We ran r2SCAN (VASP) on oxygen on the Ru(0001)-supported Pd monolayer following 1 L O2 exposure at 450 K and found that its adsorption energy of the last O atoms is -0.91 eV and its mean O adsorption energy is -0.91 eV.